Calculated properties

KSiB$_{3}$ in R$\bar{3}$m; r2SCAN; G: 88 GPa; tensile modulus: 204 GPa
monoclinic ZnVTe2 in C2, #5; r2SCAN+rVV10; heat of formation: -0.32 eV per atom
Al2Te2S in Cmc21; r2SCAN+rVV10; net spin moment: 0.00 Bohr magnetons per atom
InNi$_{2}$Sb$_{3}$ in C222$_{1}$; r2SCAN+rVV10; volume: 19.9 A^3/atom
Zr$_{2}$CrAsSe$_{4}$ in R$\bar{3}$m; r2SCAN+rVV10; heat of formation: -1.11 eV per atom
NbNiAg$_{3}$O$_{5}$ in P4mm; r2SCAN+U; net spin moment: 0.00 Bohr magnetons per atom
CoMn$_{3}$Sb$_{5}$ in Cmc2$_{1}$; r2SCAN+rVV10; net spin moment: 1.13 Bohr magnetons per atom
LaNi6Si4 in P-6m2; the RPA on formation and cohesion (on r2SCAN's orbitals); formation energy E$_{f}$ at the RPA level: -0.54 eV per atom
zabuyelite (Li2CO3) in C2/c; HSE06; net spin moment: 0.00 Bohr magnetons per atom
ScFe$_{2}$SbS$_{5}$ in P$\bar{1}$; r2SCAN+rVV10; computed smallest direct gap: 0.29 eV
calcite-type AlBO3 in R-3c; derived from r2SCAN and from AFQMC on cohesion (with the RPA's size correction); volume-normalised AFQMC cohesive energy: 0.834 eV/Å³
NiCuCa$_{2}$N$_{2}$ in P4$_{2}$/mnm; PBEsol; heat of formation: -0.65 eV per atom